crystal & case & method & remark & result \\
\hline
a-Al$_{2}$O$_{3}$/a-InGa$_{3}$Zn$_{2}$O$_{8}$ interface with a nearby oxygen vacancy & mixed Ga/Zn coordination (2 Ga, 1 Zn), 3.9 Å inside a-InGa$_{3}$Zn$_{2}$O$_{8}$ from interface 2, E$_{F}$ at the top of the a-InGa$_{3}$Zn$_{2}$O$_{8}$ valence band, μ set by molecular O$_{2}$ & HISS & one site in one model; not checked against measurements & E$_{f}$ (q = +1) 1.47 eV; E$_{f}$ (q = 0) 4.06 eV \\
Al(CH3CH(CH2)CH3) adsorbed on Al-terminated Al3Ti(110) & - & rev-vdW-DF2 & this method missed its lab check & ΔE$_{f}$ (vs. Al(s), CH$_{4}$(g), H$_{2}$(g)) 1.78 eV \\